{"compound": "Zn₂IrRuCo₂Ta₂", "space_group": "P4̄m2", "method": "r²SCAN", "computed band gap [eV]": 0.00}
{"compound": "InScO₃", "space_group": "Pnma", "method": "r²SCAN", "electron effective mass along c [m0]": 0.42, "effective electron mass in the a direction [m0]": 0.44, "electron effective mass along b [m0]": 0.49}
{"compound": "Li2SrAg2Sb2", "space_group": "R-3m", "method": "r²SCAN", "DOS(EF) (with SOC) [per eV per atom]": 0.09}
{"compound": "ScPd2Ga2Sn", "space_group": "P-3m1", "method": "r²SCAN", "3d-projected electron count per Sc site in the occupied bands": 2.0, "centre of gravity of the occupied Sc 3d states with respect to the Fermi energy [eV]": -2.34, "4d-projected electron count per Pd site in the occupied bands": 9.3, "centre of gravity of the occupied Pd 4d states with respect to the Fermi energy [eV]": -3.55, "4s-projected electron count per Ga site in the occupied bands": 1.2, "centre of gravity of the occupied Ga 4s states with respect to the Fermi energy [eV]": -6.71}
{"compound": "Sm2O3", "space_group": "C2/m", "method": "HSE06", "remark": "4f levels left out", "computed direct gap Eg^dir [eV]": 5.41, "measured": "Sm2O3 (B-form, C2/m): optical gap 5.04 eV (film, 298 K, UV absorption edge)"}
{"compound": "V₂ScSr₃O₉", "space_group": "P3̄m1", "method": "r²SCAN+U", "average QTAIM charge of Sr [e]": 1.63, "average QTAIM charge of Sc [e]": 2.06, "average QTAIM charge of V [e]": 2.31, "average QTAIM charge of O [e]": -1.29}
{"compound": "Ca2Cu2HfS5", "space_group": "C2/m", "method": "r²SCAN + spin-orbit coupling", "r²SCAN bandgap including SOC [eV]": 0.38}
{"compound": "Ga₄Rh₅Mn", "space_group": "P4/mmm", "method": "r²SCAN", "interband contribution to ε2 at 3 eV": 12, "interband contribution to ε2 at 5 eV": 6.3}
{"compound": "Hf2FePt", "space_group": "P4/mmm", "method": "r²SCAN", "5d-projected electron count per Hf site in the occupied bands": 3.0, "centre of gravity of the occupied Hf 5d states with respect to the Fermi energy [eV]": -2.80, "3d-projected electron count per Fe site in the occupied bands": 6.9, "centre of gravity of the occupied Fe 3d states with respect to the Fermi energy [eV]": -1.83, "5d-projected electron count per Pt site in the occupied bands": 8.9, "centre of gravity of the occupied Pt 5d states with respect to the Fermi energy [eV]": -4.35}
{"compound": "FeMn₃Ge₂", "space_group": "Ibam", "method": "r²SCAN", "Bader volume averaged over Mn sites [Å³]": 12.4, "Bader volume averaged over Fe sites [Å³]": 12.3, "Bader volume averaged over Ge sites [Å³]": 19.0}
{"compound": "36H-SiC", "space_group": "P3m1", "method": "r²SCAN shifted to the HSE06 gap", "refractive index at 589 nm (E ⊥ c)": 2.56, "n (E ∥ c, λ = 589 nm)": 2.60, "measured": "SiC (4H, P63mc): refractive index 2.712 (at 589 nm, along c, 300 K); SiC (phase not stated): refractive index 2.68 (at 496 nm, in the basal plane)"}
{"compound": "C15 Co₂Zr", "method": "r²SCAN", "distance between nearest cobalt atoms [Å]": 2.46, "Zr–Co nearest-neighbor distance [Å]": 2.88}
{"compound": "RbPu3F10", "space_group": "C2/m", "method": "r²SCAN+U", "formation enthalpy [eV per atom]": -4.01}
{"compound": "Nb₄TaSr₂O₉", "space_group": "P4/mmm", "method": "r²SCAN", "daylight transmittance of a 10 nm film [%]": 48, "hyperbolic bandwidth [eV]": 0.49, "mean interband ε″ (800–2500 nm)": 7.4}
{"compound": "CeCs₂Cl₆", "space_group": "P3̄m1", "method": "HSE06", "computed direct gap Eg^dir [eV]": 3.21, "computed Eg (with SOC) [eV]": 3.13}
{"compound": "Co₉NbTa₂", "space_group": "R3̄m", "method": "r²SCAN", "bare plasma frequency ωpl [eV]": 2.80, "√⟨v_F²⟩ [×10⁵ m/s]": 2.20, "bulk resistivity × electron mean free path [×10⁻¹⁶ Ω m²]": 18.0, "minimum plasma energy ħω_p [eV]": 2.58, "largest intraband plasma frequency [eV]": 2.91, "ρ0λ along the best axis [×10⁻¹⁶ Ω m²]": 17.0}